Task: estimate the r²SCAN with semicore states result for an In atom (bonded to 6 O at 2.10 to 2.61 Å) in amorphous-phase InGaZnO₄ (defect-free, melt-quenched sample 7) (remark: such values missed their lab check, which had only other elements; a learned potential made the glass).
Answer: indium-115 quadrupolar coupling C_Q -251 MHz